Computed values

Si (#227), Cr interstitial at the 30° Shockley partial dislocation, Burgers vector 1/6⟨112⟩, line along ⟨110⟩, glide plane (111), core structure: glide set, with its core atoms paired along the line, one defect per 15.4 Å of line | HSE06 on r2SCAN geometries (remark: the same calculation in r2SCAN missed its lab check) | segregation energy to the dislocation with EF at VBM + 0.16 eV, sign chosen so that positive means attraction: 0.57 eV | segregation energy to the dislocation with EF at VBM + 1.11 eV, sign chosen so that positive means attraction: 0.57 eV
GaAs (#216), magnesium replacing gallium at the arsenic core of the Lomer edge dislocation, Burgers vector 1/2⟨110⟩, line along ⟨110⟩, glide plane (001), core structure: 5/7 ring, one defect per 16.0 Å of line | HSE06 on r2SCAN geometries (remark: the same calculation in r2SCAN missed its lab check in Si; includes the potential of a charged line, which depends on the cell; the crystal between the cell's cores is strongly sheared) | segregation energy to the dislocation with EF at VBM + 0.28 eV, sign chosen so that positive means attraction: 1.25 eV | segregation energy to the dislocation with EF at VBM + 0.69 eV, sign chosen so that positive means attraction: 1.25 eV